compound	symmetry	method	remark	result
Zn5Te4S	Imm2	r2SCAN + spin-orbit coupling	-	intrinsic charge-carrier density (n$_{i}$, 900 K) 4.2e+15 cm^-3
CaSn4Te5	I4/mmm	HSE06 + spin-orbit coupling	-	intrinsic charge-carrier density (n$_{i}$, 300 K) 6.8e+15 cm^-3; intrinsic charge-carrier density (n$_{i}$, 600 K) 6.1e+17 cm^-3; intrinsic charge-carrier density (n$_{i}$, 900 K) 4.5e+18 cm^-3
HoBi$_{2}$O$_{4}$Cl	P4/mmm	r2SCAN + spin-orbit coupling	-	intrinsic charge-carrier density (n$_{i}$, 900 K) 1.8e+15 cm^-3
Ag$_{3}$VSe$_{2}$S$_{2}$	Cmm2	r2SCAN + spin-orbit coupling	The undoped crystal's own electrons and holes change the coefficient by 10 μV/K or more up to 10¹⁸ per cm³ at 600 K and up to 10¹⁹ at 900 K, and the second set's often at heavier doping and lower temperature too. Those values hang on the gap, and on giving electrons and holes the same relaxation time. r2SCAN usually makes a gap too narrow. HSE06 gives these bands a gap of 1.57 eV	intrinsic charge-carrier density (n$_{i}$, 600 K) 2.7e+17 cm^-3; intrinsic charge-carrier density (n$_{i}$, 900 K) 6.6e+18 cm^-3